Formula; Case; Functional; Remark; ¹⁷O quadrupolar coupling constant C_Q [MHz]
InGaZnO4 in a low-density amorphous state at 4.75 g/cm³; "O atom (bonded to 2 In and 2 Zn; 2.80 Å from the defect) at an O vacancy holding two H (charge 0; as two H on metals; the missing O was bonded to 2 In, 1 Ga and 1 Zn; nearest metals In at 2.0 Å, Ga at 2.3 Å, In at 2.5 Å, Zn at 2.5 Å and Zn at 3.4 Å)"; HSE06 on r2SCAN geometries; "such values missed their lab check; a learned potential made the glass; the sign means little, as η is near 1"; -2.23